## BaO5Ru in R-3c
r2SCAN meta-GGA results
electron polaron mass: 14 m_e

## polar orthorhombic hafnium(IV) oxide in Pca21, hafnium vacancy defect, at the defect's most favorable μ limit
r²SCAN with HSE06 band edges results
formation energy with Fermi level at valence band top (charge +3): 4.18 eV

## BaSr7Mo8O24 in P2
r²SCAN+U shifted to the HSE06 gap results
refractive index at 589 nm: 2.26

## CuHg2TeO6 in C2/m
r²SCAN+U results
quadrupole coupling size (Hg): 213 MHz
highest NQR line (Hg): 109 MHz

## AuPtSr3 in P21/c, recoil-free γ-ray resonance absorption by gold-197
r2SCAN meta-GGA results
quadrupole splitting (Au): -1.26 mm/s
field gradient Vzz (Au): -11.5 ×10²¹ V/m²
field gradient's asymmetry (Au): 0.45

## ScSnSe3 in Cmc21
HSE06 + SOC results
undoped Seebeck coefficient with scattering by density of states (900 K): -6 μV/K

## SrRh2Zn2 in I4/mmm
r2SCAN meta-GGA results
energy above hull: 70 meV/atom

## In3AlSb4 in I-42m, O on Sb's site
HSE06 hybrid DFT results
transition level above valence band (+1/-1): 0.50 eV
transition level below conduction band (+1/-1): 0.33 eV

## CoIr3Ti4 in I4/mmm
r²SCAN + SOC results
magnetic anisotropy constant: 0.028 MJ/m³
magnetic anisotropy energy: 0.020 meV per magnetic atom

## I4/mmm Ba4As2O(101) on R-3m Sr3P2O8(0001)
r²SCAN+rVV10 results
interface dipole: 1.15 eV

## AuBa2PaTe5 in Cmc21
r²SCAN+rVV10 results
field gradient Vzz (Au): 14.1 ×10²¹ V/m²
field gradient's asymmetry (Au): 0.59
quadrupole coupling size (Au): 187 MHz
highest NQR line (Au): 98.8 MHz

## Lu on c-BN(001)
r2SCAN meta-GGA results
interface energy: 0.76 J/m²

## Hf3N2O3 in Cm, carbon-for-oxygen substitution, 2a site at x = 0.11, y = 0, z = 0.18, growth conditions giving the lowest defect formation energy
r²SCAN with HSE06 band edges results
remark: further charges may be stable
formation energy with Fermi level in mid gap: 2.51 eV

## Al5V6Zn in Immm
r2SCAN meta-GGA results
remark: The state that began with all its spins parallel has lost its moments, and lies 106 meV per spin above this order in r2SCAN, which is far less than parallel spins do in the model. So its spins don't follow the model, and none of these values can be relied on
slowest magnon speed: 170 km/s

## InS6ScY2 in R3
r2SCAN meta-GGA results
hole polaron mass: 1.5 m_e

## 1L-Bi2Se3 in contact with Al(110)
r²SCAN+rVV10 with HSE06 band edges results
remark: the sheet didn't stay whole; this method failed a lab check: a barrier's change between two contacts, against spectra
electron barrier: -0.832 eV